Calculated properties

Calculations on MoWPt2Pd2 in No. 25 (m/n superlattice, m = 2, n = 2) with MS-B86bl (remark: doubtful: it includes the strain energy of another functional's geometry) yield a formation energy of -0.29 eV/atom. With mBEEF, we obtain for MoAl5 in No. 182 a formation energy of -0.28 eV/atom. Calculations on Zr3Ta3Ir2 in No. 155 with DFT (r2SCAN) yield a formation energy of -0.46 eV/atom. Calculations on Ta2Pd5Ir5 in No. 13 (m/n superlattice, m = 2, n = 2) with PET-OMAD-S (machine-learned potential) yield a shear modulus (Hill average) of 129.8 GPa, a Young's modulus (Hill average) of 333.0 GPa, a Poisson's ratio (Hill average) of 0.283, a longitudinal speed of sound in a polycrystal of 4.950 km/s, a transverse speed of sound in a polycrystal of 2.724 km/s and an elastic Debye temperature of 369.2 K. With MS1, we obtain for C15 GdAl2 a net magnetic moment of 2.53 μB/atom. As measured, it has a saturation moment per atom of 2.32 μB (C15). With rMS-RPBEl, we obtain for Pb2Mg2Sn2Te3Se3 in Pc (2 + 2 superlattice) a mean electron effective mass of 0.26 m_e. Calculations on Ta2NbMo3 in No. 166 with rev-vdW-DF2 yield a density of states within about 0.4 eV of the Fermi level of 0.825 states/eV per atom. Calculations on LiCoIrSi in No. 156 (m/n superlattice, m = 3, n = 3) with DFT (PBEsol) yield a bulk modulus of 217 GPa.